α-cristobalite SiO2(101) at a hydroxyl coverage of 4.9 nm⁻² (one OH per silanol Si), reaction B-O-H* + TiCl4 → B-O-TiCl3* + HCl (next cycle's ligand exchange; following O-H* + BCl3 → O-BCl2* + HCl and then O-BCl2* + H2O → O-BCl(OH)* + HCl and then O-BCl(OH)* + H2O → O-B(OH)2* + HCl; the grafted B is bonded to one O of the surface), 1.63 nm² supercell / r2SCAN+rVV10 (remark: not checked against measurements) / reactant Ead (negative for exothermic adsorption): -0.71 eV / ΔE from infinitely separated reactants to infinitely separated products: 0.26 eV / reaction energy from separated reactants to separated products at the most favorable site found: -0.04 eV / ΔE_rxn from separated reactants to products still adsorbed on the surface: -0.13 eV / energy cost of releasing the product molecule from the surface into the gas phase: 0.39 eV
stepped Si(001)-(2×1) with rebonded SB steps, H-terminated except at the reaction site, reaction Si2Cl6(g) → SiCl3* + SiCl3* (dissociative adsorption) at two neighbouring rebonded atoms at a step's foot (bare Si and bare Si), 4.73 nm² surface cell / ωB97M-V//r2SCAN+rVV10 (remark: not checked against measurements) / pre-reaction adsorption energy, negative when bound: -1.81 eV / reaction energy ΔE, separated reactants → product: -3.69 eV
clean (-111) facet of monoclinic HfO2, reaction MoF6 → MoF5* + F* (dissociative adsorption), 1.31 nm² surface cell / rev-vdW-DF2//r2SCAN+rVV10 (remark: not checked against measurements) / pre-reaction adsorption energy, negative when bound: -2.12 eV
mono-I-terminated Ge(100)-(2×1) (one I bonded to each dimer atom), etch step (*Ge)2(*GeI)GeI + HF(g) → (*Ge)2(*GeI)GeF + HI(g) (HF replacing I), 1.28 nm² surface cell / HSE06-D3(BJ)//r2SCAN+rVV10 with a ωB97M-V cluster correction (remark: not checked against measurements) / binding energy of the reactant on the surface before reaction (negative if bound): -0.18 eV / ΔEr from isolated reactants to desorbed products: 0.66 eV / reaction energy to the adsorbed products, referenced to the separated reactants, excluding desorption: 0.28 eV / reaction energy of the product desorption step: 0.38 eV